First-principles data

When PtIr<sub>3</sub> [I4/mmm] is calculated with r2SCAN, the volume is 14 Å³ per atom.
When AlNiHf [P-62m] is calculated with HSE06, the density of states within about 0.4 eV of the Fermi level is 0.288 states/eV per atom.
We ran BEEF-vdW on a neutral vacancy on the O sublattice in CuY<sub>3</sub>O [Cmcm] (cell size N<sub>atoms</sub> = 30) and found that its density of states within about 0.4 eV of the Fermi level is 0.864 states/eV per atom.
When Al<sub>5</sub>Mn [P2<sub>1</sub>/m] is calculated with v2-sregTM, the density of states within about 0.4 eV of the Fermi level is 0.534 states/eV per atom.
We ran r2SCAN on AuNiSr<sub>3</sub> [C2/m] and found that its formation energy is -0.3 eV per atom.
When a neutral Hf interstitial in HfZrSn2S8 [I-4m2] (24-atom cell, from the pure elements) is calculated with LAK (remark: doubtful: it includes the strain energy of another functional's geometry), the formation energy is -0.4 eV.
We ran LDA on InNi<sub>5</sub> [Cmmm] and found that its density of states within about 0.2 eV of the Fermi level is 1.601 states/eV per atom, its spin polarisation near the Fermi level is -24.35 % and its largest spin moment on one atom is 0.162 μB.
We ran r2SCAN on Ni-site Pt in SnNiBaGe<sub>2</sub> [I4mm] (on 1 of 5 sublattice sites) and found that its lattice constant a is 4.642 Å, its lattice constant c is 10.38 Å, its mean distance from the doped site to its 5 nearest neighbours is 2.606 Å and its change in volume per atom is 1.191 %.
We ran LDA on the (110) surface plane of AlNi<sub>2</sub>Ta [Fm-3m] (film thickness 10.5 Å) and found that its calculated band gap is 0.0 eV. In the lab, bulk AlNi2Ta (Heusler, Fm-3m) shows a band gap of 0 eV (a metal, no gap).
We ran PBEsol on a neutral Pt-on-Fe antisite (site 2 of 3) in Fe5Pt4Pd [C2/m] (30-atom cell, from the pure elements) and found that its formation energy is 0.1 eV.
We ran r²SCAN+rVV10+SOC on the (010) surface plane of InRbP [C2/m] (film thickness 10.4 Å) and found that its ionization potential is 2.8 eV.
We ran LDA on neutral P on the Ga site in GaPO<sub>2</sub>S<sub>2</sub> [P1] (cell size N<sub>atoms</sub> = 36) and found that its calculated widest gap near the Fermi level is 2.697 eV and its calculated gap between filled and empty levels is 2.697 eV.
When As-site Sb in La<sub>4</sub>GeAs<sub>2</sub> [I-42d] (on 1 of 8 sublattice sites) is calculated with BEEF-vdW (remark: doubtful: it includes the strain energy of another functional's geometry), the substitution energy is 0.6 eV.
We ran PET-OMAD-S+D3(BJ) (machine-learned potential) on Na<sub>3</sub>BaCa<sub>2</sub>Sb<sub>2</sub>Bi [Amm2] and found that its shear modulus (Hill average) is 23.39 GPa, its Young's modulus (Hill average) is 57.16 GPa, its highest zone-centre vibration of the computed cell is 223.8 cm⁻¹, its energy of mixing from Na3Ba3Sb2Bi and Na3Ca3Sb2Bi in the P-62m structure is 3.291 meV/atom, its Poisson's ratio (Hill average) is 0.222 and its longitudinal speed of sound in a polycrystal is 3.703 km/s.
We ran PBEsol on CuNa<sub>2</sub>CsO<sub>2</sub> [Fmmm] (remark: doubtful: it relaxed to a cell whose proportions differ from the given one's by over 8%) and found that its volume is 18 Å³ per atom.
When ordered Cd<sub>0.2</sub>Zn<sub>0.8</sub>S [Imm2] is calculated with r²SCAN+D4, the volume is 20 Å³ per atom.
When an ultrathin sheet of Pb<sub>4</sub>O<sub>2</sub>SBr<sub>2</sub> [C2/m] (2-layer slab) is calculated with rVV10, the cleavage energy is 0.6 J/m².
We ran r2SCAN on a neutral Cs self-interstitial in In<sub>2</sub>LaCsBr<sub>6</sub> [R3] (cell size N<sub>atoms</sub> = 30) and found that its net spin moment of the cell is 1 μB and its largest spin moment on one atom is 0.291 μB.
When the (11-20) surface plane of ZnSrOTe [P6<sub>3</sub>mc] (film thickness 8.3 Å) is calculated with HSE06, the surface energy is 0.4 J/m².
When InPd<sub>2</sub>BaGe [P4/nmm] is calculated with HSE06, the density of states within about 0.2 eV of the Fermi level is 0.520 states/eV per atom.
We ran vdW-DF2 on sanguite (CuKCl<sub>3</sub>) (remark: not the ground state) and found that its largest spin moment on one atom is 0.492 μB.
When VTi<sub>3</sub>N<sub>4</sub> [Pm-3m] is calculated with r2SCAN, the spin polarisation near the Fermi level is 23.74 %, the largest spin moment on one atom is 1.613 μB, the Poisson's ratio (Hill average) is 0.233, the longitudinal speed of sound in a polycrystal is 9.790 km/s, the transverse speed of sound in a polycrystal is 5.779 km/s and the elastic Debye temperature is 902.4 K.
When ordered Hf<sub>2.5</sub>Zr<sub>0.5</sub>Cu<sub>5</sub> [I4mm] is calculated with BLYP (remark: doubtful: it includes the strain energy of another functional's geometry), the energy of mixing from Zr3Cu5 and Hf3Cu5 in the P4/mmm structure is -1.534 meV/atom.
When La-site Y in ScLaC [Pmmn] (on 1 of 12 sublattice sites) is calculated with HSE06, the density of states within about 0.4 eV of the Fermi level is 0.569 states/eV per atom.